DFT results

When AlAs3O9 [Cc, no. 9] is calculated with r²SCAN shifted to the HSE06 gap, the n_b(589 nm) is 1.72, the refractive index for 589 nm light polarised at an angle of 59° to the a-axis is 1.74 and the refractive index at 589 nm at 22° to the c axis is 1.75.
When Ba2MgPt4Ga3 [P-4m2] is calculated with DFT (r2SCAN), the bulk elastic modulus is 86 GPa.
We ran DFT (r2SCAN) on TaRuP [Pnma, no. 62] and found that its L* is 79, its CIE a* is 1, its CIE b* is 1 and its CIELAB chroma C* is 2.
We ran r²SCAN+U on Mg2UMoO6 [R3, no. 146] and found that its size of the spin moment per uranium atom with spin-orbit interaction included is 0.95 μB, its size of the spin moment per molybdenum atom with spin-orbit interaction included is 1.73 μB and its net spin magnetisation including spin-orbit coupling is 3.94 μB per formula unit.
When Y2RhAl8 [P4/mmm] is calculated with DFT (r2SCAN), the density of states at the Fermi level is 0.29 per eV per atom.
When Yb2ScSbO6 [P21/c, no. 14] is calculated with DFT (r2SCAN), the plasma frequency is 0.63 eV, the root-mean-square Fermi velocity is 0.84 ×10⁵ m/s, the ρ_0λ product is 196 ×10⁻¹⁶ Ω m², the plasma frequency along the direction where it is lowest is 0.54 eV, the Drude plasma energy (maximum over directions) is 0.71 eV and the resistivity scaling figure of merit ρλ for the best axis is 161 ×10⁻¹⁶ Ω m².
We ran DFT (r2SCAN) on K4UO2(CO3)3 [C2/c, no. 15] and found that its n(C 2p) per atom summed over filled states is 1.4, its carbon 2p band centre (filled states only, valence band top at zero) is -5.32 eV, its n(O 2p) per atom summed over filled states is 4.7 and its oxygen 2p band centre (filled states only, valence band top at zero) is -2.47 eV.
When ScCoGe [Pnma, no. 62] is calculated with DFT (r2SCAN) (remark: metallic, and in good metals electrons carry most of the heat), the B/G ratio is 1.51, the compressional wave velocity is 5.88 km s⁻¹, the shear wave velocity is 3.49 km s⁻¹, the v_m is 3.86 km s⁻¹, the T_Debye is 462 K and the theoretical minimum κ_L is 1.2 W m-1 K-1.
We ran DFT (r2SCAN) on SrLa2 [P-3m1] and found that its plasma frequency is 1.77 eV, its root-mean-square Fermi velocity is 2.45 ×10⁵ m/s, its ρ_0λ product is 40.9 ×10⁻¹⁶ Ω m², its plasma frequency along the direction where it is lowest is 1.68 eV, its Drude plasma energy (maximum over directions) is 1.95 eV and its resistivity scaling figure of merit ρλ for the best axis is 35.4 ×10⁻¹⁶ Ω m².
We ran DFT (r2SCAN) on Ba3Zn2Si2 [C2/m, no. 12] and found that its plasma frequency is 2.04 eV, its root-mean-square Fermi velocity is 2.82 ×10⁵ m/s, its ρ_0λ product is 37.4 ×10⁻¹⁶ Ω m², its plasma frequency along the direction where it is lowest is 1.52 eV, its Drude plasma energy (maximum over directions) is 2.57 eV and its resistivity scaling figure of merit ρλ for the best axis is 24.0 ×10⁻¹⁶ Ω m².
When Bi2MgMnS4Cl2 [C2/m, no. 12] is calculated with DFT (r2SCAN), the electron density-of-states effective mass is 0.73 m_e, the effective DOS N_c (T = 300 K) is 1.6e+19 cm^-3, the separation between the lowest conduction band and the next one of the same spin is 0.40 eV, the hole effective mass m_p* is 0.92 m_e, the hole DOS effective mass is 3.3 m_e and the hole effective density of states (Nv) at 300 K is 1.5e+20 cm^-3.
We ran r²SCAN+rVV10 on Sr3Te2S [I4/mmm] and found that its hole effective mass m_h* in the (001) plane is 0.44 m_e and its m_h* (∥ c) is 1.8 m_e.